DFT results

[r²SCAN+U] hexagonal Ca1 Eu1 H1 N1 (P63mc, No. 186): divalent-to-trivalent valence transition energy = 0.37 eV per ion, volume contraction on going from the divalent to the trivalent state = 6.0 %
[r²SCAN+U] orthorhombic Eu2 Ir1 Rh1 (Amm2, No. 38): divalent-to-trivalent valence transition energy = 0.18 eV per ion, volume contraction on going from the divalent to the trivalent state = 16.6 %
[r²SCAN+U] tetragonal Eu1 N1 Pt1 (P42/mmc, No. 131): divalent-to-trivalent valence transition energy = 0.69 eV per ion, volume contraction on going from the divalent to the trivalent state = 7.5 %
[r²SCAN+U] monoclinic Ca3 Eu1 I2 N2 (Pm, No. 6): divalent-to-trivalent valence transition energy = 1.25 eV per ion, volume contraction on going from the divalent to the trivalent state = 3.2 %